DFT results

Formula; Space group; System; Theory; Remark; Axial ⁶³Cu hyperfine coupling b (A∥ = a + 2b) [MHz]
low quartz (SiO2); -; copper-for-silicon substitution, charge +1, spin 2, about C2 symmetry, nucleus: Cu with 4 O at 1.74 to 1.99 Å, part of the defect and with the most spin; PBEsol on HSE06 geometries; "transition-metal guests' couplings missed their lab check; a lower, rearranged state exists; the orbital term is left out, and may be large"; 23.4
rutile GeO2; P42/mnm; Cu on Ge's site, charge -1, spin 1, about D2h symmetry, nucleus: Cu with 6 O at 1.94 to 1.96 Å, part of the defect and with the most spin; DD-PBE0 on HSE06 geometries; "transition-metal guests' couplings missed their lab check; the orbital term is left out, and may be large"; -14.9
wurtzite GaN; -; copper-for-gallium substitution, charge 0, spin 1, about Cs symmetry, nucleus: Cu with 4 N at 1.96 to 1.99 Å, part of the defect and with the most spin; DD-PBE0 on HSE06 geometries; "transition-metal guests' couplings missed their lab check; the orbital term is left out, and may be large"; 44.0
anatase TiO2; -; copper-for-titanium substitution, charge -1, spin 1, about D2d symmetry, nucleus: Cu with 6 O at 1.96 to 1.99 Å, part of the defect and with the most spin; DD-PBE0 on HSE06 geometries; "transition-metal guests' couplings missed their lab check; the orbital term is left out, and may be large"; -6.36
alpha-Al2O3; -; copper-for-aluminum substitution, charge -1, spin 1/2, about C1 symmetry, nucleus: Cu with 6 O at 1.92 to 2.16 Å, part of the defect and with the most spin; PBEsol on HSE06 geometries; "transition-metal guests' couplings missed their lab check; the orbital term is left out, and may be large"; 227
diamond cubic Si; Fd-3m; copper on a lattice site, charge -2, spin 1/2, about Cs symmetry, nucleus: Cu with 4 Si at 2.27 to 2.31 Å, part of the defect, 2.31 Å from the atom with the most spin; DFT-HSE06; "transition-metal guests' couplings missed their lab check; the orbital term is left out, and may be large"; 66.4
β-Ga2O3; C2/m; copper-for-gallium substitution, charge 0, spin 1, on the Ga site with 6 O at a mean 2.00 Å, about Cs symmetry, nucleus: Cu with 6 O at 1.94 to 2.05 Å, part of the defect and with the most spin; DD-PBE0 on HSE06 geometries; "transition-metal guests' couplings missed their lab check; the orbital term is left out, and may be large"; -14.8
wurtzite ZnO; P63mc; copper–vacancy defect pair (Cu(Zn)–V(Zn)), charge -2, spin 1/2, about Cs symmetry, nucleus: Cu with 4 O at 1.82 to 2.08 Å, part of the defect and with the most spin; DFT-HSE06; "transition-metal guests' couplings missed their lab check; the orbital term is left out, and may be large"; 284